DFT results

- BaY<sub>2</sub>Te<sub>4</sub> in Cmcm, orthorhombic, 300 K: r2SCAN+rVV10 median free path (heat carriers) 9.3 nm, median speed (heat carriers) 1.4 km/s, median lifetime (heat carriers) 7.3 ps
- Zn<sub>4</sub>Ta<sub>2</sub>O<sub>9</sub> in P-3c1, trigonal, 300 K: DFT (r2SCAN) median free path (heat carriers) 20 nm, median speed (heat carriers) 2.7 km/s, median lifetime (heat carriers) 6.9 ps
- Rb<sub>6</sub>AlSb<sub>3</sub> in P2<sub>1</sub>/m, monoclinic, 300 K: r2SCAN+rVV10 median free path (heat carriers) 7.4 nm, median speed (heat carriers) 1.3 km/s, median lifetime (heat carriers) 6.0 ps
- hexagonal lanthanum(III) bromide, 300 K: r2SCAN+rVV10 median free path (heat carriers) 11 nm, median speed (heat carriers) 1.7 km/s, median lifetime (heat carriers) 5.5 ps